orthorhombic HfScRu (#47) | DFT (r2SCAN) | electronic DOS in a window of about ±0.4 eV centered on the Fermi energy 0.756 states/eV per atom
orthorhombic Ti5Ni3Pd3Al (#44) | DFT (r2SCAN) | electronic DOS in a window of about ±0.4 eV centered on the Fermi energy 1.038 states/eV per atom
hexagonal NaLaNiCuAs2 (#187) | r2SCAN-L | electronic DOS in a window of about ±0.4 eV centered on the Fermi energy 0.533 states/eV per atom
hexagonal Hf3InN2 (#194), at 16 GPa | BEEF-vdW | electronic DOS in a window of about ±0.4 eV centered on the Fermi energy 0.408 states/eV per atom